{"formula": "brownmillerite Sr2In2O5", "xc": "r2SCAN, under hydrostatic pressure", "hydrostatic bulk modulus [GPa]": 110}